Calculated properties

Calculations on H at an interstitial site complexed with In replacing Hf in monoclinic hafnium dioxide (charge +1, spin 1/2, about C1 symmetry, nucleus: Hf with 7 O at 2.05 to 2.27 Å, 2.11 Å from the atom with the most spin) with r2SCAN on HSE06 geometries (remark: the isotropic part lacks core polarization) yield an isotropic ¹⁷⁷Hf hyperfine coupling a of -16.0 MHz and an axial ¹⁷⁷Hf hyperfine coupling b (A∥ = a + 2b) of -0.56 MHz.